Simulation summary

rev-vdW-DF2 gives HCHO* on O-precovered Ru(0001), 11.8 O nm⁻² (1.02 nm² cell) a net Bader charge on the adsorbate of -0.40 e, a work function change on adsorption of -0.31 eV and a highest harmonic wavenumber of the adsorbate of 3013 cm-1.